Simulation summary

dissociation of adsorbed Al(CH3)Cl2 into adsorbed Al(CH3)Cl and Cl on Al/Co-terminated CoAl(110) with 13.2 preadsorbed Al atoms per nm², 0.91 nm² surface supercell by RPBE//rev-vdW-DF2 (remark: the saddle has no imaginary mode on a rigid slab; a reactant or product has no intact minimum; further bonds break past the saddle) => E_a,app (from the gas-phase reactant) -0.81 eV
MoO2I2(a) → MoOI2(a) + O(a) on the Mo(110) surface with a preadsorbed zinc density of 14.3 atoms/nm², 1.12 nm² surface supercell by r2SCAN+rVV10//rev-vdW-DF2 (remark: the same calculation in rev-vdW-DF2 missed its lab check on clean surfaces' barriers; DFT didn't follow the whole path) => E_a,app (from the gas-phase reactant) -1.01 eV, E_TS(covered) − E_TS(clean), both relative to the gas phase 5.54 eV
reaction Co(CO)4* → Co(CO)3* + CO* on Co/Si-terminated CoSi(100) precovered with 3.4 CO per nm², 1.17 nm² surface supercell by optB88-vdW//rev-vdW-DF2 (remark: the same calculation in rev-vdW-DF2 missed its lab check on clean surfaces' barriers; only an estimate, as no saddle converged; the top lies below the separated reactants or products) => E_a,app (from the gas-phase reactant) -2.70 eV
Al(CH3CH(CH2)CH3)2(C5H5)_ads → Al(CH3CH(CH2)CH3)2_ads + C5H5_ads on the Al-terminated Ni2Al3 (10-11) surface by r2SCAN+rVV10//rev-vdW-DF2 (remark: the same calculation in rev-vdW-DF2 missed its lab check) => E_a,app (from the gas-phase reactant) -1.81 eV
decomposition of Si3H8* to SiH3SiH2SiH2* + H* over silicon-terminated tetragonal MoSi2(112) with preadsorbed chlorine (8.1 atoms/nm²), 1.24 nm² surface supercell by rev-vdW-DF2 (remark: this method missed its lab check on clean surfaces' barriers; the layer has a lower arrangement that the search missed; the surface itself rearranges; the layer rearranges into a higher form than its reference, and a lower one may exist; may include a further rebuilding of the surface) => E_a,app (from the gas-phase reactant) 1.11 eV
the reaction CH3OH* → CH3O* + H* on Ir(111) precovered with 2.5 Me-amd per nm², 1.61 nm² cell, Me-amd: N,N'-dimethylacetamidinate by r2SCAN+rVV10//rev-vdW-DF2 (remark: the same calculation in rev-vdW-DF2 missed its lab check on clean surfaces' barriers; any barrier to entering the layer is left out) => E_a,app (from the gas-phase reactant) -0.13 eV
reaction Cu(hfac)2* → Cu(CF3C(O)CC(CF3)O)(hfac)* + H* on Al-terminated θ-CuAl2(001) precovered with 10.9 H per nm², 1.83 nm² cell, hfac: hexafluoroacetylacetonate by rev-vdW-DF2 (remark: this method missed its lab check on clean surfaces' barriers; the barrier may be too high, as the path starts above the reactants' lowest state; the surface itself rearranges; the layer rearranges into a higher form than its reference, and a lower one may exist; a lower path, on which other bonds change too, may exist; further bonds break past the saddle) => E_a,app (from the gas-phase reactant) -1.17 eV, E_TS(covered) − E_TS(clean), both relative to the gas phase 2.74 eV
reaction SiCl3N(C(CH3)(NCH3))(CH3)* → Me-amd* + SiCl3* on Sc/Si-terminated ScSi(010) (axes c < a < b), Me-amd: N,N'-dimethylacetamidinate by RPBE//rev-vdW-DF2 (remark: only an estimate, as no saddle converged; a reactant or product has no intact minimum) => E_a,app (from the gas-phase reactant) -0.15 eV
reaction Ru(acac)3* → Ru(acac)2* + acac* on Ru(0001) predosed with 3.1 C2H5 per nm², 1.59 nm² cell, acac: acetylacetonate by r2SCAN+rVV10//rev-vdW-DF2 (remark: the same calculation in rev-vdW-DF2 missed its lab check on clean surfaces' barriers; a lower path may have been missed; any barrier to entering the layer is left out; only an estimate, as no saddle converged) => E_a,app (from the gas-phase reactant) -1.68 eV
reaction NiCp(NO)* → Ni(cyclo[CCHCHCHCH])(NO)* + H* on Ni-terminated δ-Ni2Si(100) (axes b < a < c) precovered with 2.9 N(CH3)2 per nm², 1.05 nm² surface supercell by optB88-vdW//rev-vdW-DF2 (remark: the same calculation in rev-vdW-DF2 missed its lab check on clean surfaces' barriers; the surface itself rearranges) => E_a,app (from the gas-phase reactant) -1.12 eV, E_TS(covered) − E_TS(clean), both relative to the gas phase 0.55 eV
the reaction Rh(C2H4)2(acac)* → Rh(C2H4)2* + acac* on Rh(111) precovered with 5.1 C2H5 per nm², 1.57 nm² cell, acac: acetylacetonate by RPBE//rev-vdW-DF2 (remark: DFT didn't follow the whole path) => E_a,app (from the gas-phase reactant) 4.42 eV
reaction NiCp(NO)* → Ni(NO)* + (Cp)* on Ni/Si-terminated NiSi(111) precovered with 5.2 CH3 per nm², 1.16 nm² surface supercell by RPBE//rev-vdW-DF2 (remark: the layer rearranges into a higher form than its reference, and a lower one may exist; a lower path may have been missed) => E_a,app (from the gas-phase reactant) 2.99 eV
reaction SiH3CH3* → CH3* + SiH3* on Si-terminated PtSi(011) (axes b < a < c) precovered with 5.1 F per nm², 1.58 nm² surface supercell by r2SCAN+rVV10//rev-vdW-DF2 (remark: the same calculation in rev-vdW-DF2 missed its lab check on clean surfaces' barriers) => E_a,app (from the gas-phase reactant) 1.79 eV
the reaction AlHCl2* → AlHCl* + Cl* on Co(0001) by RPBE//rev-vdW-DF2 (remark: the saddle has no imaginary mode on a rigid slab) => E_a,app (from the gas-phase reactant) -0.52 eV
the reaction Ti(CH3)Cl3* → TiCl3* + CH3* on Si-terminated C54-TiSi2(111) precovered with 17.6 Ti per nm², 1.36 nm² cell by r2SCAN+rVV10//rev-vdW-DF2 (remark: the same calculation in rev-vdW-DF2 missed its lab check on clean surfaces' barriers) => E_a,app (from the gas-phase reactant) -4.92 eV
the reaction TiF4* → TiF3* + F* on Al-terminated Al3Ti(110) precovered with 15.0 F per nm², 1.4 nm² cell by RPBE//rev-vdW-DF2 (remark: the layer has a lower arrangement that the search missed; the surface itself rearranges; the layer rearranges into a higher form than its reference, and a lower one may exist; may include a further rebuilding of the surface; a lower path, on which other bonds change too, may exist; only an estimate, as no saddle converged) => E_a,app (from the gas-phase reactant) 3.52 eV
the reaction Si2Cl6* → 2 SiCl3* on Si-terminated IrSi(011) (axes b < a < c) precovered with 19.1 Ir per nm², 1.57 nm² cell by r2SCAN+rVV10//rev-vdW-DF2 (remark: the same calculation in rev-vdW-DF2 missed its lab check on clean surfaces' barriers; DFT didn't follow the whole path; the saddle is mainly another motion than the bond's breaking) => E_a,app (from the gas-phase reactant) -0.44 eV
reaction Al(C2H5)3* → Al(C2H5)2* + C2H5* on Al/Sc-terminated Al3Sc(111) precovered with 2.5 (MeCp) per nm², 2.03 nm² surface supercell by r2SCAN+rVV10//rev-vdW-DF2 (remark: the same calculation in rev-vdW-DF2 missed its lab check on clean surfaces' barriers; the layer rearranges into a higher form than its reference, and a lower one may exist; may include a further rebuilding of the surface; any barrier to entering the layer is left out) => E_a,app (from the gas-phase reactant) 0.10 eV
splitting of surface-bound MoCl4 into adsorbed MoCl3 and one chlorine adatom on the silicon-terminated (110) face of Mo3Si precovered with 14.8 hydrogen atoms per square nanometer, 1.35 nm² surface supercell by RPBE//rev-vdW-DF2 (remark: the saddle has no imaginary mode on a rigid slab; the layer rearranges into a higher form than its reference, and a lower one may exist) => E_a,app (from the gas-phase reactant) -0.56 eV, E_TS(covered) − E_TS(clean), both relative to the gas phase 0.70 eV
the reaction Si2H6* → SiH3SiH2* + H* on Ru/Si-terminated CsCl-type RuSi(110) precovered with 7.2 Cl per nm², 0.97 nm² cell by optB88-vdW//rev-vdW-DF2 (remark: the same calculation in rev-vdW-DF2 missed its lab check on clean surfaces' barriers; the surface itself rearranges; the layer rearranges into a higher form than its reference, and a lower one may exist; any barrier to entering the layer is left out) => E_a,app (from the gas-phase reactant) -0.87 eV
SiHCl3* → SiCl3* + H* on the Si-terminated MnP-type RhSi(011) surface (b < a < c setting) with 12.6 Si nm⁻² preadsorbed, 1.58 nm² surface supercell by RPBE//rev-vdW-DF2 (remark: the search may have missed a lower arrangement of the layer) => E_a,app (from the gas-phase reactant) 0.75 eV
the reaction Al(CH3CH(CH2)CH3)3* → Al(CH3CH(CH2)CH3)2* + CH3CH(CH2)CH3* on Al-terminated RuAl(100) precovered with 1.9 (EtCp) per nm², 1.61 nm² cell by RPBE//rev-vdW-DF2 (remark: counts from the reactant's rearranged layer; the top may be too high, as its layer is in a higher form than the reactant's; the search may have missed a lower arrangement of the layer; any barrier to entering the layer is left out) => E_a,app (from the gas-phase reactant) 2.29 eV
elementary step Rh(CH2CHCH2)(CO)2* → Rh(CO)2* + CH2CHCH2* on RhAl(110) (Al/Rh termination) precovered with 4.0 C2H5 per nm², 1.01 nm² surface supercell by RPBE//rev-vdW-DF2 (remark: DFT didn't follow the whole path) => E_a,app (from the gas-phase reactant) 1.73 eV, E_TS(covered) − E_TS(clean), both relative to the gas phase 2.42 eV
reaction Si2H6* → SiH3SiH2* + H* on Si-terminated NiSi2(111) precovered with 7.8 CO per nm², 1.15 nm² surface supercell by RPBE//rev-vdW-DF2 (remark: the layer has a lower arrangement that the search missed; the surface itself rearranges; counts from the reactant's rearranged layer; the top may be too high, as its layer is in a higher form than the reactant's; the layer is metastable; any barrier to entering the layer is left out; only an estimate, as no saddle converged) => E_a,app (from the gas-phase reactant) 1.15 eV